Simulation summary

Crystal  Space group  Theory  Rigidity modulus [GPa]  Elastic modulus [GPa]
CaCrO(PO4)  C2/c  r2SCAN+U  54  143